## RhPdCu₂ZnAl₃(110) surface (space group P4mm)
the study of adsorption in BEEF-vdW (on RPBE's structures) results
spread of the adsorption energy of H over BEEF-vdW's ensemble: 0.10 eV

## PtCu8 (space group I4/mmm), (301) surface, slab: large
the study of adsorption in BEEF-vdW (on RPBE's structures) results
spread of the adsorption energy of H over BEEF-vdW's ensemble: 0.09 eV
spread of the adsorption energy of S over BEEF-vdW's ensemble: 0.17 eV
spread of the adsorption energy of H less that of S over BEEF-vdW's ensemble: 0.14 eV